DFT results

crystal	space group	method	average volume per atom [A^3/atom]
Mg24CdZn7Te32 (magnesium cadmium zinc telluride)	No. 215	HSEsol	32.0
RbMgAuS2 (rubidium magnesium gold sulfide)	No. 67	r2SCAN	25.8
Li5SnP3 (lithium tin phosphide)	No. 15	r2SCAN	17.7
Pd4GaSi (palladium gallium silicide)	No. 62	r2SCAN	14.6